Calculated properties

With r2SCAN+rVV10//rev-vdW-DF2, we obtain for AlF at Al-terminated ZrAl$_3$(110) (D0₂₃ phase) (remark: the same calculation in rev-vdW-DF2 missed its lab check on binding energies) a harmonic free energy of adsorption at 10 Pa (200 °C) of -1.01 eV, a harmonic free energy of adsorption at 10 Pa (300 °C) of -0.79 eV and a harmonic free energy of adsorption at 10 Pa (400 °C) of -0.57 eV. Calculations on Al(Me-amd)(C2H5)2 adsorbed on Al/Cu-terminated θ-CuAl2(101) (Me-amd: N,N'-dimethylacetamidinate) with optB88-vdW//rev-vdW-DF2 (remark: the same calculation in rev-vdW-DF2 missed its lab check on binding energies) yield a harmonic free energy of adsorption at 10 Pa (200 °C) of 0.00 eV, a harmonic free energy of adsorption at 10 Pa (300 °C) of 0.32 eV and a harmonic free energy of adsorption at 10 Pa (400 °C) of 0.64 eV. Calculations on Al(dmap)Cl2 adsorbed on Al/Cu-terminated η2-CuAl(001) (axes b < c < a) (dmap: 1-dimethylamino-2-propoxide) with optB88-vdW//rev-vdW-DF2 (remark: the same calculation in rev-vdW-DF2 missed its lab check on binding energies) yield a harmonic free energy of adsorption at 10 Pa (200 °C) of -0.65 eV, a harmonic free energy of adsorption at 10 Pa (300 °C) of -0.36 eV and a harmonic free energy of adsorption at 10 Pa (400 °C) of -0.07 eV. With r2SCAN+rVV10//rev-vdW-DF2, we obtain for Ni(EtCp)2 adsorbed on Al-terminated Ni2Al3(10-11) (remark: the same calculation in rev-vdW-DF2 missed its lab check on binding energies) a harmonic free energy of adsorption at 10 Pa (200 °C) of -0.21 eV, a harmonic free energy of adsorption at 10 Pa (300 °C) of 0.12 eV and a harmonic free energy of adsorption at 10 Pa (400 °C) of 0.44 eV. Calculations on Al(EtCp)Cl2 adsorbed on Al/Ru-terminated RuAl(110) with rev-vdW-DF2 (remark: this method missed its lab check on binding energies; an adsorbate's ring lies on the surface, and has nearly left its metal) yield a harmonic free energy of adsorption at 10 Pa (200 °C) of -1.99 eV, a harmonic free energy of adsorption at 10 Pa (300 °C) of -1.68 eV and a harmonic free energy of adsorption at 10 Pa (400 °C) of -1.37 eV. Calculations on CH$_3$CH$_2$CH$_3$ on the Si/Ti-terminated (0001) surface of Ti$_5$Si$_3$ with optB88-vdW//rev-vdW-DF2 (remark: the same calculation in rev-vdW-DF2 missed its lab check on binding energies; the program warned about an electronic state) yield a harmonic free energy of adsorption at 10 Pa (200 °C) of 0.68 eV, a harmonic free energy of adsorption at 10 Pa (300 °C) of 0.92 eV and a harmonic free energy of adsorption at 10 Pa (400 °C) of 1.16 eV. Calculations on CO adsorbed on Al-terminated NiAl(100) with rev-vdW-DF2 (remark: this method missed its lab check on binding energies) yield a harmonic free energy of adsorption at 10 Pa (200 °C) of -0.59 eV, a harmonic free energy of adsorption at 10 Pa (300 °C) of -0.34 eV and a harmonic free energy of adsorption at 10 Pa (400 °C) of -0.08 eV.